TiCo2Zn (space group Fm-3m)
functional: r2SCAN
Ti 3d PDOS at E_F (states/eV/Ti atom): 0.40
Co 3d PDOS at E_F (states/eV/Co atom): 0.46
Zn 3d PDOS at E_F (states/eV/Zn atom): 0.022

ScNiAu2 (space group I-4m2)
functional: r2SCAN
Sc 3d PDOS at E_F (states/eV/Sc atom): 0.43
Ni 3d PDOS at E_F (states/eV/Ni atom): 0.28
Au 5d PDOS at E_F (states/eV/Au atom): 0.045